Computed values

According to r²SCAN ΔSCF on r²SCAN+rVV10 geometries, a surface Hf atom (bonded to 6 O, and to N of the adsorbate; 1.8 Å below the adsorbate-free surface's top heavy atom) beside the adsorbed product of the step O-Hf(NMe2)3* → O-HfH(NMe2)2* + MeN=CH2 (earlier: Hf(NMe2)4 binds at O-H and loses NMe2 as HNMe2) on hydroxylated monoclinic HfO2(-111), with 2.3 terminal OH and 2.3 bridging OH per nm² (coverage 0.76 per nm²) (remark: its lab check passed, but had no case like this; the product may have lower forms; less sure for a transition metal in a compound) has a Hf 4f7/2 chemical shift referenced to the substrate's own Hf 4f7/2 line of -0.01 eV, an initial-state Hf 4f7/2 chemical shift referenced to the substrate signal of 0.01 eV and a Hf 4f7/2 XPS shift due to final-state effects, measured from the substrate's own peak of -0.02 eV.